- reaction Rh(EtCp)(cod)* → Rh(cod)* + (EtCp)* on Rh(211) precovered with 7.9 NH per nm², 1.78 nm² cell, cod: 1,5-cyclooctadiene: rev-vdW-DF2 (remark: this method missed its lab check on clean surfaces' barriers; the clean surface was searched harder than the layer; only an estimate, as no saddle converged; it binds differently on the clean surface) ΔΔE_TS (covered − clean, each vs. gas phase) 2.91 eV
- elementary step SiH3N(CH3)2* → SiH2N(CH3)2* + H* on the Si termination of tetragonal WSi2(112) at 6.4 nm⁻² Br precoverage, A = 1.24 nm²: optB88-vdW//rev-vdW-DF2 (remark: the same calculation in rev-vdW-DF2 missed its lab check on clean surfaces' barriers; the layer has a lower arrangement that the search missed; the surface itself rearranges; the layer rearranges into a higher form than its reference, and a lower one may exist; DFT didn't follow the whole path; it binds differently on the clean surface) ΔΔE_TS (covered − clean, each vs. gas phase) 1.54 eV
- the reaction SiH3CH3* → CH3* + SiH3* on Ni-terminated δ-Ni2Si(100) (axes b < a < c) precovered with 2.9 CH2CHCH2 per nm², 1.05 nm² cell: r2SCAN+rVV10//rev-vdW-DF2 (remark: the same calculation in rev-vdW-DF2 missed its lab check on clean surfaces' barriers; the barrier may be too high, as the path starts above the reactants' lowest state; the layer rearranges into a higher form than its reference, and a lower one may exist; an earlier saddle may be higher; the clean surface's value is doubtful) ΔΔE_TS (covered − clean, each vs. gas phase) 1.06 eV
- formation of CH3* and OH* from CH3OH* on molybdenum (110) precovered with (CH3)3CN at an areal density of 2.9 × 10¹⁴ cm⁻², A = 1.75 nm²: RPBE//rev-vdW-DF2 (remark: a structure isn't fully relaxed; a lower path, on which other bonds change too, may exist; the clean surface's cell may differ in width) ΔΔE_TS (covered − clean, each vs. gas phase) 0.71 eV
- Si2H6 decomposition (Si2H6* → 2 SiH3*) on Ni/Si-terminated NiSi(111) predosed with 2.6 PF3 per nm², A = 1.16 nm²: RPBE//rev-vdW-DF2 (remark: the surface itself rearranges; the layer rearranges into a higher form than its reference, and a lower one may exist; it binds differently on the clean surface) ΔΔE_TS (covered − clean, each vs. gas phase) 0.52 eV
- the reaction SiCl2* → SiCl* + Cl* on Si-terminated Mo3Si(110) precovered with 14.8 N per nm², 1.35 nm² cell: r2SCAN+rVV10//rev-vdW-DF2 (remark: the same calculation in rev-vdW-DF2 missed its lab check on clean surfaces' barriers; the layer has a lower arrangement that the search missed; the surface itself rearranges; may include a further rebuilding of the surface) ΔΔE_TS (covered − clean, each vs. gas phase) 0.07 eV
- the reaction SiH(CH3)3* → Si(CH3)3* + H* on Ir(111) precovered with 7.8 Si per nm², 1.03 nm² cell: rev-vdW-DF2 (remark: this method missed its lab check on clean surfaces' barriers; the clean surface's value is doubtful) ΔΔE_TS (covered − clean, each vs. gas phase) 0.17 eV
- formation of CH3C(CH3)OH* and H* from CH3CH(CH3)OH* on the Ru(0001) slab with Cp preadsorbed at a surface density of 1.9 nm⁻², A = 1.59 nm²: RPBE//rev-vdW-DF2 (remark: the clean surface's cell may differ in width) ΔΔE_TS (covered − clean, each vs. gas phase) 0.47 eV
- the reaction Al(CH3)3* → Al(CH3)2* + CH3* on Al-terminated RuAl(100) precovered with 1.2 (EtCp) per nm², 1.61 nm² cell: optB88-vdW//rev-vdW-DF2 (remark: the same calculation in rev-vdW-DF2 missed its lab check on clean surfaces' barriers; the barrier may be too high, as the path starts above the reactants' lowest state; the saddle has no imaginary mode on a rigid slab; the layer rearranges into a higher form than its reference, and a lower one may exist; the search may have missed a lower arrangement of the layer; the clean surface's cell may differ in width) ΔΔE_TS (covered − clean, each vs. gas phase) -0.46 eV
- reaction SiH3N(CH3)2* → N(CH3)2* + SiH3* on Si-terminated NbSi2(10-12) precovered with 7.8 CH3 per nm², A = 1.53 nm²: rev-vdW-DF2 (remark: this method missed its lab check on clean surfaces' barriers; the saddle has no imaginary mode on a rigid slab; the surface itself rearranges; the layer rearranges into a higher form than its reference, and a lower one may exist; may include a further rebuilding of the surface; it binds differently on the clean surface) ΔΔE_TS (covered − clean, each vs. gas phase) 2.47 eV